{"formula": "orthorhombic Mg3Ga13", "sg": "Amm2, no. 38", "xc": "DFT (r2SCAN)", "cell parameter a [Å]": 8.008, "lattice parameter b [Å]": 8.506, "cell length c [Å]": 8.449}